## Cs₅P₂I₂ (space group Cmce, #64), (111) face
r2SCAN+rVV10 results
surface energy: 0.27 J/m2